Task: estimate the r2SCAN+rVV10 result for Ge2P6Sr5 (#55).
Answer: c-axis hole mass mh,c 0.21 m0, effective hole mass parallel to b 3.0 m0 and hole effective mass along the a axis 8.3 m0

Q: What does r2SCAN+U give for Mn5O8Sn (#119)?
A: The DOS at EF with SOC is 0.29 per eV per atom.